Simulation summary

alpha-gallium nitride, Al_{Ga}–Mg_{Ga}, charge 0, spin 1/2, about C1 symmetry, nucleus: Ga with 4 N at 1.91 to 1.96 Å, 1.91 Å from the atom with the most spin, the lower in isotropic coupling's size of 2 such / PBEsol on HSE06 geometries (remark: may not be the lowest state of this charge; not fully relaxed; the cell is far too small for this state; not a gapped ground state in this method) / nuclear quadrupole coupling constant (NQCC) of gallium-69: -11.7 MHz / site spin magnetisation (Voronoi-cell integration): 0.000 electrons
beta-Ga2O3 (C2/m), In on Ga's site next to Li on Ga's site, charge -1, spin 1/2, on the Ga site with 4 O at a mean 1.84 Å and the Ga site with 6 O at a mean 2.00 Å, about C1 symmetry, nucleus: Ga with 6 O at 1.92 to 2.07 Å, 1.98 Å from the atom with the most spin / r2SCAN on HSE06 geometries (remark: the sign means little, as η is near 1) / nuclear quadrupole coupling constant (NQCC) of gallium-69: -5.45 MHz
rocksalt magnesium oxide, Ga_{Mg}–V_{Mg}, charge +1, spin 1, about C2v symmetry, nucleus: Ga with 6 O at 1.97 to 2.10 Å, part of the defect, 3.57 Å from the atom with the most spin / DD-PBE0 on HSE06 geometries / nuclear quadrupole coupling constant (NQCC) of gallium-69: -7.10 MHz / site spin magnetisation (Voronoi-cell integration): -0.001 electrons